| formula | symmetry | case | functional | remark | HSE06 CBO vs. GaN [eV] | hole barrier height Φh from GaN (HSE06) [eV] | limiting band-offset barrier for carriers from GaN at the most stable face (HSE06) [eV] |
|---|---|---|---|---|---|---|---|
| Sr2ScSbO6 | P21/c | (001) surface | band alignment (HSE06, as a correction to r²SCAN) | from the mean of two faces 1.7 eV apart | 3.02 | -0.44 | -0.44 |
| Bi2Si3O9 (0001) surface | P6_3/m, no. 176 | - | band alignment (HSE06, as a correction to r²SCAN) | - | 3.01 | -0.94 | -0.94 |